Relaxed structures from a DFT study of C on S's site next to N on S's site in WS2 (P63/mmc); 2H polytype, at the measured lattice

They can include metastable forms, forms that only their symmetry keeps from distorting, and reference structures, such as a clean host or a free molecule. Many lattices were held, and may come from another functional. Learned potentials proposed many of the starting structures, and made any amorphous part.

A supercell with the defect (1 C, 1 N, 46 S and 24 W atoms, charge -1), relaxed in r2SCAN:
72
Lattice="-9.459 5.4612 0 -9.459 -5.4612 0 3.153 0 12.323" pbc="T T T"
S -7.88 -4.557 1.514
S -12.608 -1.826 1.517
S -9.456 -1.826 1.516
S -6.303 -1.828 1.516
S -3.145 -1.825 1.514
S -14.186 0.904 1.516
S -11.032 0.905 1.515
S -7.878 0.905 1.516
S -4.724 0.903 1.515
S -1.572 0.899 1.514
S -9.46 3.636 1.512
S -6.301 3.634 1.514
W -9.455 -3.649 3.081
W -6.304 -3.649 3.081
W -14.185 -0.917 3.082
W -11.031 -0.916 3.081
W -7.878 -0.916 3.08
W -4.724 -0.918 3.08
W -1.571 -0.918 3.085
W -12.608 1.814 3.079
W -9.455 1.816 3.08
W -6.301 1.814 3.081
W -3.147 1.813 3.08
W -7.879 4.544 3.076
S -7.879 -4.562 4.647
S -12.608 -1.827 4.646
S -9.455 -1.826 4.645
S -6.303 -1.826 4.645
S -3.15 -1.828 4.646
S -14.186 0.904 4.646
S -11.032 0.906 4.645
S -7.879 0.906 4.645
S -4.725 0.904 4.645
S -1.571 0.905 4.647
S -9.45 3.637 4.648
S -6.306 3.637 4.647
S -9.452 -3.644 7.663
S -6.32 -3.645 7.663
S -14.201 -0.909 7.665
S -11.038 -0.902 7.668
S -7.885 -0.892 7.694
S -4.734 -0.903 7.668
S -1.57 -0.909 7.665
S -12.626 1.819 7.69
S -9.461 1.841 7.664
S -6.308 1.841 7.664
S -3.144 1.819 7.689
N -7.885 4.557 8.406
W -7.887 -4.51 9.247
W -12.605 -1.809 9.242
W -9.475 -1.814 9.241
W -6.297 -1.816 9.241
W -3.167 -1.807 9.241
W -14.211 0.907 9.245
W -11.035 0.91 9.242
W -7.886 0.943 9.244
W -4.735 0.909 9.242
W -1.561 0.907 9.245
W -9.494 3.631 9.247
W -6.277 3.631 9.248
C -7.885 4.558 10.064
S -9.444 -3.64 10.821
S -6.328 -3.642 10.821
S -14.201 -0.918 10.82
S -11.037 -0.902 10.816
S -7.885 -0.892 10.791
S -4.734 -0.903 10.816
S -1.569 -0.917 10.82
S -12.625 1.82 10.797
S -9.466 1.847 10.821
S -6.303 1.846 10.82
S -3.145 1.82 10.798

A supercell with the defect (1 C, 1 N, 46 S and 24 W atoms, charge -1), relaxed in HSE06:
72
Lattice="-9.459 5.4612 0 -9.459 -5.4612 0 3.153 0 12.323" pbc="T T T"
S -7.88 -4.557 1.526
S -12.608 -1.826 1.528
S -9.456 -1.826 1.528
S -6.303 -1.827 1.528
S -3.146 -1.825 1.526
S -14.186 0.904 1.528
S -11.032 0.905 1.527
S -7.878 0.905 1.528
S -4.724 0.903 1.527
S -1.572 0.9 1.526
S -9.459 3.636 1.525
S -6.301 3.634 1.526
W -9.455 -3.649 3.08
W -6.303 -3.648 3.081
W -14.185 -0.917 3.081
W -11.031 -0.916 3.081
W -7.878 -0.916 3.08
W -4.724 -0.917 3.079
W -1.571 -0.917 3.084
W -12.608 1.814 3.079
W -9.454 1.816 3.08
W -6.3 1.814 3.08
W -3.147 1.813 3.08
W -7.879 4.544 3.076
S -7.879 -4.561 4.634
S -12.608 -1.827 4.633
S -9.455 -1.826 4.633
S -6.303 -1.826 4.633
S -3.15 -1.828 4.634
S -14.186 0.904 4.633
S -11.032 0.906 4.632
S -7.878 0.906 4.633
S -4.724 0.904 4.632
S -1.571 0.904 4.635
S -9.451 3.636 4.635
S -6.305 3.636 4.634
S -9.453 -3.639 7.675
S -6.319 -3.641 7.675
S -14.197 -0.911 7.677
S -11.038 -0.902 7.68
S -7.885 -0.889 7.707
S -4.734 -0.903 7.68
S -1.574 -0.91 7.677
S -12.628 1.818 7.703
S -9.465 1.838 7.676
S -6.305 1.838 7.676
S -3.142 1.818 7.702
N -7.886 4.557 8.43
W -7.887 -4.508 9.246
W -12.604 -1.81 9.242
W -9.475 -1.812 9.241
W -6.297 -1.813 9.241
W -3.168 -1.808 9.242
W -14.214 0.905 9.246
W -11.037 0.908 9.243
W -7.886 0.946 9.245
W -4.733 0.908 9.243
W -1.558 0.905 9.246
W -9.496 3.63 9.246
W -6.275 3.629 9.246
C -7.885 4.558 10.041
S -9.443 -3.637 10.81
S -6.329 -3.639 10.809
S -14.2 -0.92 10.808
S -11.037 -0.903 10.805
S -7.885 -0.889 10.779
S -4.734 -0.903 10.805
S -1.571 -0.92 10.809
S -12.628 1.819 10.785
S -9.47 1.846 10.809
S -6.3 1.846 10.809
S -3.143 1.818 10.786

A supercell with the defect (1 C, 1 N, 46 S and 24 W atoms, charge -1), relaxed in PBEsol:
72
Lattice="-9.459 5.4612 0 -9.459 -5.4612 0 3.153 0 12.323" pbc="T T T"
S -7.879 -4.56 1.512
S -12.606 -1.831 1.515
S -9.455 -1.83 1.515
S -6.301 -1.83 1.514
S -3.146 -1.829 1.515
S -14.184 0.901 1.514
S -11.031 0.902 1.514
S -7.877 0.901 1.514
S -4.721 0.899 1.514
S -1.571 0.898 1.515
S -9.458 3.631 1.513
S -6.299 3.63 1.512
W -9.453 -3.652 3.08
W -6.302 -3.652 3.08
W -14.183 -0.921 3.08
W -11.03 -0.92 3.081
W -7.877 -0.919 3.08
W -4.723 -0.921 3.081
W -1.57 -0.921 3.085
W -12.607 1.81 3.08
W -9.453 1.811 3.08
W -6.299 1.81 3.079
W -3.145 1.809 3.081
W -7.877 4.54 3.075
S -7.877 -4.564 4.645
S -12.607 -1.829 4.646
S -9.454 -1.829 4.646
S -6.302 -1.829 4.645
S -3.149 -1.831 4.648
S -14.185 0.9 4.646
S -11.031 0.902 4.646
S -7.876 0.903 4.646
S -4.724 0.901 4.646
S -1.569 0.901 4.649
S -9.45 3.632 4.647
S -6.303 3.632 4.644
S -9.457 -3.634 7.662
S -6.318 -3.636 7.663
S -14.195 -0.906 7.665
S -11.039 -0.898 7.666
S -7.886 -0.889 7.695
S -4.735 -0.899 7.666
S -1.578 -0.905 7.664
S -12.627 1.822 7.69
S -9.466 1.839 7.664
S -6.306 1.838 7.664
S -3.145 1.822 7.689
N -7.887 4.561 8.423
W -7.889 -4.497 9.246
W -12.604 -1.804 9.242
W -9.479 -1.809 9.241
W -6.296 -1.811 9.241
W -3.171 -1.802 9.242
W -14.212 0.91 9.246
W -11.037 0.91 9.243
W -7.888 0.946 9.244
W -4.736 0.91 9.243
W -1.563 0.91 9.246
W -9.503 3.631 9.246
W -6.271 3.63 9.247
C -7.886 4.562 10.056
S -9.448 -3.632 10.822
S -6.327 -3.634 10.822
S -14.198 -0.915 10.821
S -11.038 -0.899 10.819
S -7.886 -0.889 10.791
S -4.735 -0.9 10.819
S -1.576 -0.914 10.821
S -12.626 1.824 10.797
S -9.47 1.846 10.821
S -6.301 1.845 10.821
S -3.147 1.823 10.799

A supercell with the defect (1 C, 1 N, 46 S and 24 W atoms, charge -1), relaxed in RPBE:
72
Lattice="-9.459 5.4612 0 -9.459 -5.4612 0 3.153 0 12.323" pbc="T T T"
S -7.88 -4.56 1.498
S -12.608 -1.829 1.5
S -9.455 -1.829 1.5
S -6.302 -1.83 1.5
S -3.144 -1.827 1.495
S -14.186 0.901 1.5
S -11.031 0.903 1.498
S -7.877 0.903 1.5
S -4.724 0.901 1.498
S -1.571 0.896 1.496
S -9.459 3.634 1.495
S -6.301 3.631 1.499
W -9.454 -3.652 3.081
W -6.303 -3.652 3.082
W -14.185 -0.92 3.083
W -11.031 -0.919 3.081
W -7.878 -0.918 3.081
W -4.723 -0.92 3.079
W -1.57 -0.92 3.084
W -12.608 1.812 3.079
W -9.454 1.814 3.081
W -6.3 1.812 3.082
W -3.146 1.81 3.08
W -7.879 4.541 3.077
S -7.879 -4.565 4.666
S -12.608 -1.829 4.663
S -9.455 -1.828 4.662
S -6.302 -1.828 4.662
S -3.149 -1.83 4.663
S -14.185 0.902 4.663
S -11.032 0.904 4.662
S -7.878 0.904 4.663
S -4.724 0.902 4.662
S -1.571 0.902 4.664
S -9.45 3.635 4.667
S -6.306 3.635 4.666
S -9.455 -3.639 7.645
S -6.318 -3.641 7.646
S -14.199 -0.906 7.648
S -1.573 -0.906 7.647
S -9.462 1.841 7.647
S -6.308 1.84 7.647
S -11.038 -0.899 7.651
S -7.885 -0.892 7.678
S -4.734 -0.9 7.65
S -12.625 1.823 7.673
S -3.146 1.822 7.672
N -7.886 4.56 8.383
W -7.888 -4.504 9.246
W -12.606 -1.805 9.242
W -9.477 -1.811 9.241
W -6.296 -1.813 9.241
W -3.167 -1.803 9.242
W -14.21 0.911 9.245
W -11.035 0.911 9.242
W -7.887 0.943 9.244
W -4.736 0.911 9.242
W -1.563 0.911 9.245
W -9.497 3.633 9.246
W -6.276 3.632 9.246
C -7.886 4.561 10.08
S -9.446 -3.638 10.838
S -6.327 -3.64 10.837
S -14.201 -0.914 10.837
S -11.037 -0.9 10.834
S -7.885 -0.892 10.808
S -4.734 -0.901 10.834
S -1.57 -0.914 10.837
S -12.624 1.824 10.814
S -9.466 1.848 10.837
S -6.304 1.847 10.837
S -3.147 1.823 10.815
